DFT results

crystal; system; functional; remark; ρ_0 [μΩ·cm]
amorphous Mo36Si54N10; melt-quenched, atoms at rest; PBEsol + Kubo-Greenwood; "the same calculation in r2SCAN missed its lab check on glasses; the true value may be far higher, owing to localization; glasses richer in Si come out far too low; quenched so fast that a real film may be bonded otherwise; a learned potential made the glass"; 312